Computed values

Formula, Space group, Case, Functional, Remark, Formation energy [eV]
MgS, P3m1, "neutral magnesium monovacancy (site 3 of 8), Mg-rich environment, 64 atoms per supercell", optB86b-vdW, doubtful: it includes the strain energy of another functional's geometry, 6.07
Si-I, -, "neutral silicon self-interstitial, 32-atom supercell, referenced to the pure elements", DFT-LDA, -, 3.43
SnGeSb4Te8, P-1, "neutral Sb-on-Te antisite (site 1 of 4), 28-atom cell, from the pure elements", GGA-PBE, doubtful: it includes the strain energy of another functional's geometry, -0.20
ordered Sn0.25Si0.25Ge0.5, I-42d, "neutral silicon monovacancy, 32-atom supercell at -3% equibiaxial strain parallel to (001), pure elements as reservoirs", PET-MAD-S 1.6+D3(BJ) (machine-learned potential), -, 1.98
cubic SrTiO3, Pm-3m, "neutral Sr vacancy, 40-atom cell, from the pure elements", r2SCAN+rVV10, doubtful: it includes the strain energy of another functional's geometry, 9.89
Li4BaP2, I41/amd, "neutral barium monovacancy, 28-atom supercell, referenced to the pure elements", MACE-MPA-0 (machine-learned potential), -, 3.53
B19 TiPt, Pmma, "neutral Ti-on-Pt antisite, 32-atom cell, Ti-rich", GGA-PBE, -, 0.03
LaYAl2O6, R32, "neutral aluminum monovacancy, 40-atom supercell, referenced to the pure elements", PW91, doubtful: it includes the strain energy of another functional's geometry, 11.83
PtSn4, C2/c, "neutral platinum monovacancy, Sn-rich environment, 30 atoms per supercell", SevenNet-0 (machine-learned potential), -, 0.23
SnZrGe2Si2N8, Pm, "neutral silicon antisite on the germanium site (site 2 of 2), 28-atom supercell, referenced to the pure elements", r²SCAN, -, -2.34
ordered AlP0.5As0.5, P-4m2, "neutral aluminum antisite on the arsenic site, 32-atom supercell, referenced to the pure elements", GGA-PBEsol, -, 3.89
Zn3InAlO6, R3m, "neutral oxygen monovacancy (site 3 of 6), 33-atom supercell, referenced to the pure elements", r²SCAN, -, 4.81
ordered Ga0.25Al0.75P0.5As0.5, P1, "neutral phosphorus antisite on the arsenic site (next to 2 Al and 2 Ga), 32-atom supercell, referenced to the pure elements", r²SCAN, doubtful: it includes the strain energy of another functional's geometry, -0.17
ordered RuGe0.25Si0.75, R3, "neutral ruthenium antisite on the germanium site, 32-atom supercell, referenced to the pure elements", revTPSS, doubtful: it includes the strain energy of another functional's geometry, 2.44
Zr3N4, I41/amd, "neutral interstitial copper atom, N-rich environment, 28 atoms per supercell", RPBE, doubtful: it includes the strain energy of another functional's geometry, 2.77
TaW2MoSe8, Pmm2, "neutral tungsten monovacancy (site 2 of 2), 24-atom supercell, referenced to the pure elements", PBE+D3(BJ), -, 4.88
GeSi2N4, Cc, "neutral interstitial hydrogen atom, 28-atom supercell, referenced to the pure elements", MACE-MPA-0 (machine-learned potential), -, 0.04
Ge2Si5, Cm, "neutral silicon monovacancy (site 3 of 10), Si-rich environment, 42 atoms per supercell", MACE-MPA-0 (machine-learned potential), -, 2.57
Au2Ag, P-3m1, "neutral gold monovacancy, Ag-rich environment, 27 atoms per supercell", MACE-MPA-0 (machine-learned potential), -, 0.54
LaB4C2, P4/mmm, "neutral boron antisite on the carbon site, 28-atom supercell, referenced to the pure elements", DFT-LDA, -, -2.31
CuZnSe2, R3m, "neutral Se vacancy (next to 3 Cu and 1 Zn), 28-atom cell, from the pure elements", PET-OMat-S (machine-learned potential), -, 1.05
ordered Ge0.75Si0.25, P3m1, "neutral germanium antisite on the silicon site (site 1 of 3), Ge-rich environment, 36 atoms per supercell", r²SCAN, doubtful: it includes the strain energy of another functional's geometry, 0.06
PdPb2, I4/mcm, "neutral lead monovacancy, Pb-rich environment, 24 atoms per supercell", GGA-PBE, doubtful: it includes the strain energy of another functional's geometry, 0.77
chalcopyrite MgSiN2, I-42d, "neutral Si-on-N antisite, 32-atom cell, from the pure elements", r²SCAN, -, 8.35
ordered W0.75Mo0.25S2, P-6m2, "neutral sulfur monovacancy (site 2 of 4), 48-atom supercell, referenced to the pure elements", optB88-vdW, doubtful: it includes the strain energy of another functional's geometry, 3.32
Ga2NAs, P3m1, "neutral nitrogen monovacancy (site 2 of 2), 32-atom supercell, referenced to the pure elements", GGA-PBE, -, 1.54
SnGe4SeTe4, Cm, "neutral Sn-on-Ge antisite (site 2 of 4), 30-atom cell, from the pure elements", MACE-MPA-0 (machine-learned potential), doubtful: it includes the strain energy of another functional's geometry, -0.23
InBPAs, P3m1, "neutral arsenic antisite on the phosphorus site, 36-atom supercell, referenced to the pure elements", GGA-PBEsol, -, 0.55
PbSnSe2, P4/nmm, "neutral tin antisite on the lead site, 32-atom supercell, referenced to the pure elements", SevenNet-l3i5 (machine-learned potential), -, 0.27
W3S4Se2, Cm, "neutral tungsten antisite on the selenium site (site 2 of 2), 27-atom supercell, referenced to the pure elements", GGA-PBE, doubtful: it includes the strain energy of another functional's geometry, 5.65
TiNb2MoSi8, C222, "neutral silicon monovacancy (next to 1 Mo, 3 Nb, 9 Si and 1 Ti), 24-atom supercell, referenced to the pure elements", GGA-PBE, doubtful: it includes the strain energy of another functional's geometry, 1.77
SiSn, F-43m, "neutral Sn interstitial, 32-atom cell, Sn-rich", RPBE, doubtful: it includes the strain energy of another functional's geometry, 3.93